Calculated properties

Li2MnTa3O8 (lithium manganese tantalum oxide) [R3m, No. 160], +3% uniaxial strain along [0001], other dimensions held | SevenNet-l3i5 (machine-learned potential) | energy relative to the unstrained cell: 3.761 meV/atom | uniaxial stress, positive in tension: 3.315 GPa
CdZn7Te8 (cadmium zinc telluride) [R3m, No. 160], +2% biaxial strain in the (0001) plane | PET-OMAD-S (machine-learned potential) | energy relative to the unstrained cell: 6.500 meV/atom | mean in-plane stress, positive in tension: 1.775 GPa
HfPtSe4 (hafnium platinum selenide) [P2/m, No. 10], +1.2% biaxial strain in the (100) plane | PBE+D3(BJ) | energy relative to the unstrained cell: 2.236 meV/atom | mean in-plane stress, positive in tension: 1.357 GPa
Na3As-type Rb3As [P63/mmc], -2% biaxial strain in the (0001) plane | PBE+D4 | energy relative to the unstrained cell: 2.958 meV/atom | mean in-plane stress, positive in tension: -0.578 GPa
CeCdCuO4 (cerium cadmium copper oxide) [I4mm, No. 107], +1% uniaxial strain along [110] | SevenNet-0 (machine-learned potential) | energy relative to the unstrained cell: 0.940 meV/atom | uniaxial stress, positive in tension: 2.346 GPa
Sr2HfTiO6 (strontium hafnium titanium oxide) [I4/m, No. 87], -0.5% biaxial strain in the (001) plane | vdW-DF2 | energy relative to the unstrained cell: 0.623 meV/atom | mean in-plane stress, positive in tension: -1.424 GPa
CaFCl [P6_3/mmc, No. 194], -1% biaxial strain in the (11-20) plane | DFT (PBE) | energy relative to the unstrained cell: 0.714 meV/atom | mean in-plane stress, positive in tension: -0.625 GPa
BaSrTi2O6 (barium strontium titanium oxide) [Fm-3m, No. 225], +1% uniaxial strain along [110], other dimensions held | DFT (r2SCAN) | energy relative to the unstrained cell: 1.147 meV/atom | uniaxial stress, positive in tension: 3.384 GPa